YScAu4Al2 (space group R-3m) by DFT (r2SCAN) -> electron occupation of the 4d subshell per yttrium atom 2.2, Y 4d-band center vs. E$_{F}$ (occupied states) -2.83 eV, electron occupation of the 3d subshell per scandium atom 2.0, Sc 3d-band center vs. E$_{F}$ (occupied states) -2.88 eV, electron occupation of the 5d subshell per gold atom 9.6, Au 5d-band center vs. E$_{F}$ (occupied states) -5.30 eV
Ba$_{2}$ClCsS$_{4}$Sn (space group P2$_{1}$/c, No. 14) by r²SCAN+rVV10 -> EFG tensor eigenvalue V$_{zz}$ for Cs -4.04 ×10²¹ V/m², η of the EFG at Cs 0.82, magnitude of the Cs quadrupole coupling constant 0.335 MHz, highest Cs NQR frequency 0.067 MHz, EFG tensor eigenvalue V$_{zz}$ for Sn -2.99 ×10²¹ V/m², η of the EFG at Sn 0.75